LAK on r2SCAN geometries gives an O atom (bonded to 2 In and 2 Zn; 2.84 Å from the defect) at an O vacancy holding one H (charge -1; as H on metal; the missing O was bonded to 1 In and 2 Zn; nearest metals Zn at 1.7 Å, Zn at 1.9 Å, In at 2.1 Å, Zn at 3.3 Å and Zn at 3.5 Å) in amorphous oxide of In and Zn in the atomic ratio 1:1 (remark: such values missed their lab check; a learned potential made the glass; it may ionize in a larger cell; metals trap two of the electrons, and in HSE06 such forms are almost never as stable as charge +1) a ¹⁷O quadrupole coupling C_Q (eQV_zz/h) of -1.20 MHz.
PBEsol ΔSCF on r2SCAN+rVV10 geometries gives a Si atom (in C2H8NSi; bonded to 2 H and N, and to N of the surface) of reacted SiH3(NMe2) (split into C2H8NSi (on Al and N) and H (on Al)) on pristine AlN (10-10) facet (areal coverage of 1.08 per square nanometer) (remark: its lab check passed, but had no case like this; other products may be lower) a BE(Si 2p3/2) relative to E_vac of the surface prior to adsorption (single-line experimental calibration) of 106.30 eV.